Simulation summary

PBEsol+SOC predicts that a neutral missing indium atom (site 4 of 7) in AlAsIn$_7$P$_7$ (Pm, #6) (32 atoms/cell) (remark: doubtful: the moment doesn't fit the electron count, so bands are partly filled on this k-mesh) has a net spin magnetisation per cell of 1.391 Bohr magnetons, a largest local spin magnetic moment μ$_{spin}$ of 0.195 Bohr magnetons and a largest magnitude of the atomic orbital moment μ$_L$ of 0.002 Bohr magnetons.
r2SCAN+rVV10 predicts that substitutional indium on the lead site (site 2 of 2) in lead zirconate titanate 50/50 (R3m, #160) (1/8 substitution) has a net spin magnetisation per cell of 1 Bohr magnetons and a largest local spin magnetic moment μ$_{spin}$ of 0.246 Bohr magnetons.
r2SCAN+D3(BJ) predicts that a neutral missing hafnium atom in Hf$_2$S$_8$SnV (P2/m, #10) (36 atoms/cell) has a net spin magnetisation per cell of 0.997 Bohr magnetons and a largest local spin magnetic moment μ$_{spin}$ of 0.294 Bohr magnetons.
r2SCAN meta-GGA gives a neutral missing rhenium atom in Cl$_5$FRb$_2$Re (I4mm, #107) (36 atoms/cell) a net spin magnetisation per cell of 5 Bohr magnetons and a largest local spin magnetic moment μ$_{spin}$ of 1.137 Bohr magnetons.
DFT (PBEsol) predicts that a neutral palladium antisite on the copper site in CoCu$_2$Pd$_9$ (P4/mmm, #123) (48 atoms/cell) (remark: not the ground state; doubtful) has a net spin magnetisation per cell of 13.68 Bohr magnetons.
DFT (PBEsol) gives Zn substituting for Si (site 1 of 2) in coesite (SiO2) (C2/c) (1 in 8) a net spin magnetisation per cell of 2 Bohr magnetons and a largest local spin magnetic moment μ$_{spin}$ of 0.312 Bohr magnetons.
HSE06 hybrid DFT predicts that substitutional vanadium on the tungsten site in tungsten dinitride (Fd$\bar{3}$m, #227) (12.5% V substitution) (remark: doubtful) has a net spin magnetisation per cell of 1 Bohr magnetons.
DFT (PBEsol) gives substitutional antimony on the silicon site (site 1 of 3) in Co$_{12}$Si$_7$Zr$_2$ (P$\bar{6}$, #174) (1/14 substitution) (remark: doubtful) a net spin magnetisation per cell of 0.490 Bohr magnetons and a largest local spin magnetic moment μ$_{spin}$ of 0.030 Bohr magnetons.
r2SCAN meta-GGA predicts that substitutional tantalum on the lead site in macedonite (lead(II) titanate) (1/8 substitution) (remark: doubtful) has a net spin magnetisation per cell of 0.111 Bohr magnetons and a largest local spin magnetic moment μ$_{spin}$ of 0.013 Bohr magnetons.
r2SCAN+D3(BJ) predicts that Er substituting for Hf in 1T-HfS2 (P-3m1) (1 in 9) (remark: doubtful) has a net spin magnetisation per cell of 2.919 Bohr magnetons and a largest local spin magnetic moment μ$_{spin}$ of 2.907 Bohr magnetons.
optB88-vdW predicts that substitutional hafnium on the lanthanum site in La$_2$O$_5$Sr$_2$ (Cmce, #64) (1/8 substitution) has a net spin magnetisation per cell of 1 Bohr magnetons and a largest local spin magnetic moment μ$_{spin}$ of 0.318 Bohr magnetons.
N12 predicts that the neutral sulfur self-interstitial in AlGd$_3$MgS$_7$ (P6$_3$, #173) (24 atoms/cell) has a net spin magnetisation per cell of 42 Bohr magnetons and a largest local spin magnetic moment μ$_{spin}$ of 6.696 Bohr magnetons.
optB88-vdW gives substitutional iridium on the cobalt site in Co$_3$CuMg$_2$O$_8$ (R3m, #160) (1/6 substitution) (remark: doubtful: the moment doesn't fit the electron count, so bands are partly filled on this k-mesh) a net spin magnetisation per cell of 3.421 Bohr magnetons and a largest local spin magnetic moment μ$_{spin}$ of 0.418 Bohr magnetons.
r2SCAN meta-GGA predicts that a neutral V vacancy (site 2 of 2) in V2CrGaO6 (R3) (40-atom cell) has a net spin magnetisation per cell of 1 Bohr magnetons and a largest local spin magnetic moment μ$_{spin}$ of 2.473 Bohr magnetons.
r2SCAN meta-GGA gives substitutional bismuth on the zinc site in defect chalcopyrite zinc selenogallate (1/5 substitution) a net spin magnetisation per cell of 1 Bohr magnetons and a largest local spin magnetic moment μ$_{spin}$ of 0.285 Bohr magnetons.
r2SCAN meta-GGA gives Cl substituting for P (site 1 of 5) in BeP2 (C2/c) (1 in 48) (remark: doubtful: the moment doesn't fit the electron count, so bands are partly filled on this k-mesh) a net spin magnetisation per cell of 1 Bohr magnetons and a largest local spin magnetic moment μ$_{spin}$ of 0.178 Bohr magnetons.